r2SCAN run on amorphous InGaO_x (In/Ga = 1/2), H atom (of a hydroxyl; nearest O at 0.971 and 2.10 Å; its O has Ga at 2.03 Å (which has 5 O), Ga at 2.03 Å (5 O), In at 2.15 Å (6 O); H at 2.13 Å) at an O vacancy holding two H (charge +2; as one H on metal and a hydroxyl; the missing O was bonded to 2 In and 1 Ga; nearest metals Ga at 1.9 Å, In at 2.7 Å, Ga at 3.0 Å, Ga at 3.2 Å and In at 3.4 Å) (remark: such values missed their lab check, which had only other elements; a learned potential made the glass) finished: quadrupolar coupling C_Q(²H) = 0.276 MHz, quadrupole asymmetry parameter η = 0.07
HSE06 on r²SCAN geometries run on amorphous oxide with a metal composition of In:Ga:Zn = 2:1:3, H atom (neighbours Zn at 1.73 Å (which has 3 O), In at 2.41 Å (5 O); nearest O at 2.80 and 2.81 Å) at an O vacancy holding one H (charge +1; as H on metal; the missing O was bonded to 2 In and 2 Zn; nearest metals Zn at 2.0 Å, In at 2.3 Å, In at 2.3 Å, Zn at 3.0 Å and Zn at 3.1 Å) (remark: such values missed their lab check, which had only other elements; a learned potential made the glass) finished: quadrupolar coupling C_Q(²H) = 0.042 MHz, quadrupole asymmetry parameter η = 0.19
r2SCAN run on amorphous oxide with a metal composition of In:Ga:Zn = 2:3:1, H atom (of a hydroxyl; nearest O at 0.980 and 2.02 Å; its O has Ga at 1.85 Å (which has 4 O), Zn at 2.11 Å (5 O)) at interstitial H (charge -1; as a hydroxyl; nearest metals Ga at 2.3 Å, Zn at 2.5 Å, Zn at 2.8 Å, Ga at 2.9 Å and In at 2.9 Å) (remark: such values missed their lab check, which had only other elements; a learned potential made the glass; it may ionize in a larger cell; metals trap two of the electrons, and in HSE06 such forms are almost never as stable as charge +1) finished: quadrupolar coupling C_Q(²H) = 0.252 MHz, quadrupole asymmetry parameter η = 0.05
r2SCAN run on amorphous In-Ga-Zn oxide (In:Ga:Zn = 1:1:2), H atom (neighbours Ga at 1.52 Å (which has 3 O), Zn at 2.08 Å (4 O); nearest O at 2.22 and 2.39 Å) at an O vacancy with one H 3.7 Å away (charge -1; as H on metal; the missing O was bonded to 2 Ga and 1 Zn; the metals nearest to the vacant site are Zn at 1.4 Å, In at 1.9 Å, Zn at 2.3 Å, Ga at 3.0 Å and Zn at 3.3 Å) (remark: such values missed their lab check, which had only other elements; a learned potential made the glass; metals trap two of the electrons, and in HSE06 such forms are almost never as stable as charge +1) finished: quadrupolar coupling C_Q(²H) = 0.087 MHz, quadrupole asymmetry parameter η = 0.20
LAK on r²SCAN geometries run on amorphous oxide with a metal composition of In:Ga:Zn = 3:2:1, H atom (neighbours In at 1.93 Å (which has 5 O), In at 2.22 Å (5 O), In at 2.23 Å (5 O); nearest O at 2.61 and 2.66 Å) at an O vacancy holding one H (charge +1; as H on metal; the missing O was bonded to 3 In and 1 Ga; nearest metals In at 2.1 Å, In at 2.3 Å, In at 2.3 Å, Ga at 2.4 Å and Ga at 3.7 Å) (remark: such values missed their lab check, which had only other elements; a learned potential made the glass) finished: quadrupolar coupling C_Q(²H) = 0.021 MHz, quadrupole asymmetry parameter η = 0.51
HSE06 on r²SCAN geometries run on amorphous InZnO_x (In/Zn = 1/1), H atom (neighbours Zn at 1.70 Å (which has 3 O), Zn at 1.71 Å (3 O), Zn at 2.13 Å (5 O); nearest O at 2.60 and 2.72 Å) at interstitial H (charge -1; as H on metal; nearest metals Zn at 1.7 Å, Zn at 1.7 Å, Zn at 2.1 Å, In at 3.4 Å and Zn at 3.5 Å) (remark: such values missed their lab check, which had only other elements; a learned potential made the glass; usually not the lowest form at this charge; includes a lasting rearrangement of the glass) finished: quadrupolar coupling C_Q(²H) = -0.046 MHz, quadrupole asymmetry parameter η = 0.55
LAK on r²SCAN geometries run on amorphous oxide with a metal composition of In:Ga:Zn = 3:1:1, H atom (of a hydroxyl; nearest O at 0.969 and 2.46 Å; its O has Ga at 2.16 Å (which has 5 O), In at 2.20 Å (6 O), In at 2.20 Å (6 O); H at 2.05 Å) at an O vacancy holding two H (charge +2; as one H on metal and a hydroxyl; the missing O was bonded to 4 In; nearest metals In at 2.1 Å, In at 2.5 Å, In at 2.6 Å, In at 3.1 Å and In at 3.7 Å) (remark: such values missed their lab check, which had only other elements; a learned potential made the glass) finished: quadrupolar coupling C_Q(²H) = 0.286 MHz, quadrupole asymmetry parameter η = 0.03
LAK on r²SCAN geometries run on amorphous GaZnO_x (Ga/Zn = 5/1), H atom (of a hydroxyl; nearest O at 1.007 and 1.55 Å; its O has Ga at 1.91 Å (which has 5 O), Ga at 1.95 Å (3 O)) at interstitial H (charge -1; as a hydroxyl; nearest metals Ga at 2.4 Å, Ga at 2.5 Å, Ga at 2.6 Å, Ga at 2.6 Å and Ga at 2.9 Å) (remark: such values missed their lab check, which had only other elements; a learned potential made the glass; metals trap two of the electrons; includes a lasting rearrangement of the glass) finished: quadrupolar coupling C_Q(²H) = 0.170 MHz, quadrupole asymmetry parameter η = 0.20
r2SCAN run on amorphous GaZnO_x (Ga/Zn = 1/5), H atom (of a hydroxyl; nearest O at 0.993 and 1.83 Å; its O has Ga at 1.93 Å (which has 4 O), Zn at 2.13 Å (4 O), Zn at 2.19 Å (4 O)) at interstitial H (charge +1; as a hydroxyl; nearest metals Zn at 2.4 Å, Ga at 2.5 Å, Zn at 2.6 Å, Ga at 2.6 Å and Zn at 2.8 Å) (remark: such values missed their lab check, which had only other elements; a learned potential made the glass) finished: quadrupolar coupling C_Q(²H) = 0.216 MHz, quadrupole asymmetry parameter η = 0.04
LAK on r²SCAN geometries run on amorphous GaZnO_x (Ga/Zn = 1/2), H atom (of a hydroxyl; nearest O at 0.979 and 2.01 Å; its O has Ga at 2.04 Å (which has 5 O), Zn at 2.08 Å (4 O)) at interstitial H (charge +1; as a hydroxyl; nearest metals Ga at 2.4 Å, Zn at 2.5 Å, Zn at 2.6 Å, Zn at 2.8 Å and Ga at 2.9 Å) (remark: such values missed their lab check, which had only other elements; a learned potential made the glass; includes a lasting rearrangement of the glass) finished: quadrupolar coupling C_Q(²H) = 0.253 MHz, quadrupole asymmetry parameter η = 0.07
r2SCAN run on amorphous Ga2O3, H atom (of a hydroxyl; nearest O at 0.987 and 1.69 Å; its O has Ga at 1.89 Å (which has 5 O), Ga at 1.99 Å (4 O)) at interstitial H (charge -1; as a hydroxyl; nearest metals Ga at 2.4 Å, Ga at 2.5 Å, Ga at 2.7 Å, Ga at 2.7 Å and Ga at 2.8 Å) (remark: such values missed their lab check, which had only other elements; a learned potential made the glass; metals trap two of the electrons) finished: quadrupolar coupling C_Q(²H) = 0.222 MHz, quadrupole asymmetry parameter η = 0.08
HSE06 on r²SCAN geometries run on amorphous In-Zn oxide (In:Zn = 5:1), H atom (neighbours In at 1.91 Å (which has 5 O), In at 1.94 Å (5 O); nearest O at 2.67 and 2.80 Å) at interstitial H (charge -1; as H on metal; nearest metals In at 1.9 Å, In at 1.9 Å, In at 3.2 Å, In at 3.2 Å and In at 3.5 Å) (remark: such values missed their lab check, which had only other elements; a learned potential made the glass; usually not the lowest form at this charge; includes a lasting rearrangement of the glass) finished: quadrupolar coupling C_Q(²H) = 0.059 MHz, quadrupole asymmetry parameter η = 0.18
LAK on r²SCAN geometries run on amorphous Ga-Zn oxide (Ga:Zn = 1:1), H atom (of a hydroxyl; nearest O at 0.983 and 1.71 Å; its O has Ga at 1.93 Å (which has 5 O), Zn at 2.02 Å (5 O), Zn at 2.14 Å (4 O)) at interstitial H (charge +1; as a hydroxyl; nearest metals Zn at 2.3 Å, Ga at 2.6 Å, Ga at 2.6 Å, Zn at 2.6 Å and Zn at 2.7 Å) (remark: such values missed their lab check, which had only other elements; a learned potential made the glass) finished: quadrupolar coupling C_Q(²H) = 0.225 MHz, quadrupole asymmetry parameter η = 0.06
HSE06 on r²SCAN geometries run on amorphous InGaO_x (In/Ga = 2/1), H atom (of a hydroxyl; nearest O at 0.977 and 1.98 Å; its O has Ga at 2.02 Å (which has 5 O), In at 2.14 Å (4 O), In at 2.48 Å (6 O)) at interstitial H (charge -1; as a hydroxyl; nearest metals Ga at 2.5 Å, In at 2.5 Å, In at 2.9 Å, In at 2.9 Å and Ga at 2.9 Å) (remark: such values missed their lab check, which had only other elements; a learned potential made the glass; metals trap two of the electrons, and in HSE06 such forms are almost never as stable as charge +1; includes a lasting rearrangement of the glass) finished: quadrupolar coupling C_Q(²H) = 0.258 MHz, quadrupole asymmetry parameter η = 0.04
HSE06 on r²SCAN geometries run on amorphous oxide with a metal composition of In:Ga:Zn = 10:1:1, H atom (neighbours Ga at 1.68 Å (which has 3 O), In at 1.93 Å (4 O); nearest O at 2.54 and 2.72 Å) at an O vacancy holding two H (charge +2; as one H on metal and a hydroxyl; the missing O was bonded to 2 In and 1 Ga; nearest metals Ga at 1.8 Å, In at 2.0 Å, In at 2.3 Å, In at 3.2 Å and In at 3.5 Å) (remark: such values missed their lab check, which had only other elements; a learned potential made the glass) finished: quadrupolar coupling C_Q(²H) = 0.077 MHz, quadrupole asymmetry parameter η = 0.24
r2SCAN run on amorphous InZnO_x (In/Zn = 1/2), H atom (of a hydroxyl; nearest O at 0.987 and 1.75 Å; its O has Zn at 1.99 Å (which has 4 O), Zn at 2.00 Å (4 O), Zn at 2.15 Å (4 O)) at interstitial H (charge +1; as a hydroxyl; nearest metals Zn at 2.3 Å, Zn at 2.5 Å, Zn at 2.5 Å, In at 2.6 Å and Zn at 2.7 Å) (remark: such values missed their lab check, which had only other elements; a learned potential made the glass) finished: quadrupolar coupling C_Q(²H) = 0.225 MHz, quadrupole asymmetry parameter η = 0.04
LAK on r²SCAN geometries run on am-In₂O₃, H atom (of a hydroxyl; nearest O at 0.975 and 2.05 Å; its O has In at 2.17 Å (which has 4 O), In at 2.19 Å (6 O)) at interstitial H (charge -1; as a hydroxyl; nearest metals In at 2.5 Å, In at 2.6 Å, In at 2.7 Å, In at 2.9 Å and In at 3.0 Å) (remark: such values missed their lab check, which had only other elements; a learned potential made the glass; it may ionize in a larger cell; metals trap two of the electrons, and in HSE06 such forms are almost never as stable as charge +1) finished: quadrupolar coupling C_Q(²H) = 0.266 MHz, quadrupole asymmetry parameter η = 0.04
r2SCAN run on am-InGaZnO₄, H atom (neighbours Ga at 1.54 Å (which has 3 O); nearest O at 2.39 and 2.78 Å) at an O vacancy with one H 2.3 Å away (charge -1; as H on metal; the missing O was bonded to 1 In and 2 Ga; the metals nearest to the vacant site are Ga at 1.5 Å, Zn at 1.6 Å, Zn at 2.3 Å, Ga at 2.5 Å and Ga at 3.0 Å) (remark: such values missed their lab check, which had only other elements; a learned potential made the glass; metals trap two of the electrons, and in HSE06 such forms are almost never as stable as charge +1) finished: quadrupolar coupling C_Q(²H) = 0.077 MHz, quadrupole asymmetry parameter η = 0.08
r2SCAN run on amorphous oxide with a metal composition of In:Ga:Zn = 4:1:1, H atom (of a hydroxyl; nearest O at 0.999 and 1.79 Å; its O has In at 2.25 Å (which has 6 O), In at 2.36 Å (6 O), In at 2.37 Å (4 O)) at interstitial H (charge -1; as a hydroxyl; nearest metals In at 2.6 Å, In at 2.6 Å, In at 2.7 Å, Ga at 3.1 Å and In at 3.1 Å) (remark: such values missed their lab check, which had only other elements; a learned potential made the glass; metals trap two of the electrons, and in HSE06 such forms are almost never as stable as charge +1; includes a lasting rearrangement of the glass) finished: quadrupolar coupling C_Q(²H) = 0.199 MHz, quadrupole asymmetry parameter η = 0.06
HSE06 on r²SCAN geometries run on amorphous InZnO_x (In/Zn = 1/3), H atom (neighbours Zn at 1.59 Å (which has 3 O), Zn at 1.72 Å (3 O); nearest O at 2.42 and 2.46 Å) at interstitial H (charge -1; as H on metal; nearest metals Zn at 1.6 Å, Zn at 1.7 Å, In at 3.0 Å, Zn at 3.0 Å and In at 3.1 Å) (remark: such values missed their lab check, which had only other elements; a learned potential made the glass; the structure isn't a minimum in HSE06; usually not the lowest form at this charge; the sign means little, as η is near 1) finished: quadrupolar coupling C_Q(²H) = 0.049 MHz, quadrupole asymmetry parameter η = 0.95
LAK on r²SCAN geometries run on amorphous InZnO_x (In/Zn = 2/1), H atom (neighbours Zn at 1.62 Å (which has 3 O), Zn at 1.72 Å (3 O); nearest O at 2.60 and 2.77 Å) at an O vacancy holding one H (charge +1; as H on metal; the missing O was bonded to 2 In and 2 Zn; nearest metals Zn at 1.8 Å, Zn at 2.0 Å, In at 2.1 Å, In at 3.0 Å and In at 3.7 Å) (remark: such values missed their lab check, which had only other elements; a learned potential made the glass; includes a lasting rearrangement of the glass) finished: quadrupolar coupling C_Q(²H) = 0.056 MHz, quadrupole asymmetry parameter η = 0.58
HSE06 on r²SCAN geometries run on amorphous oxide with a metal composition of In:Ga:Zn = 1:3:2, H atom (of a hydroxyl; nearest O at 1.002 and 1.68 Å; its O has Ga at 1.88 Å (which has 5 O), Zn at 1.96 Å (4 O)) at interstitial H (charge +1; as a hydroxyl; nearest metals Zn at 2.3 Å, Ga at 2.3 Å, Zn at 2.8 Å, Ga at 2.9 Å and Ga at 3.0 Å) (remark: such values missed their lab check, which had only other elements; a learned potential made the glass; includes a lasting rearrangement of the glass) finished: quadrupolar coupling C_Q(²H) = 0.189 MHz, quadrupole asymmetry parameter η = 0.12
LAK on r²SCAN geometries run on amorphous GaZnO_x (Ga/Zn = 2/1), H atom (of a hydroxyl; nearest O at 0.974 and 1.95 Å; its O has Zn at 1.91 Å (which has 4 O), Ga at 2.03 Å (5 O)) at interstitial H (charge +1; as a hydroxyl; nearest metals Zn at 2.4 Å, Zn at 2.5 Å, Ga at 2.6 Å, Zn at 2.7 Å and Ga at 3.0 Å) (remark: such values missed their lab check, which had only other elements; a learned potential made the glass; includes a lasting rearrangement of the glass) finished: quadrupolar coupling C_Q(²H) = 0.262 MHz, quadrupole asymmetry parameter η = 0.06
HSE06 on r²SCAN geometries run on amorphous oxide with a metal composition of In:Ga:Zn = 1:4:1, H atom (of a hydroxyl; nearest O at 1.062 and 1.41 Å; its O has Ga at 1.85 Å (which has 4 O), Ga at 1.87 Å (5 O)) at interstitial H (charge -1; as a hydroxyl; nearest metals Ga at 2.3 Å, Ga at 2.5 Å, Ga at 2.5 Å, Ga at 2.9 Å and In at 3.3 Å) (remark: such values missed their lab check, which had only other elements; a learned potential made the glass; metals trap two of the electrons, and in HSE06 such forms are almost never as stable as charge +1; includes a lasting rearrangement of the glass) finished: quadrupolar coupling C_Q(²H) = 0.087 MHz, quadrupole asymmetry parameter η = 0.27